DFT results

orthorhombic rhodium silicide (RhSi) [Pnma, #62], Br$_{i}$, alternative low-energy site, Br kicks out a host Si atom and occupies its site, coordinated by 6 Rh and 3 Si, 0.09 Å from the nearest ideal Si position, with host Si displaced off-lattice
functional: r2SCAN meta-GGA
Br vibrational energy ħω (lowest of three modes, frozen host lattice): 19 meV
ħω_2 of Br in the frozen host (ω$_1$ ≤ ω$_2$ ≤ ω$_3$): 23 meV
highest vibrational mode energy ħω of Br (host atoms fixed): 23 meV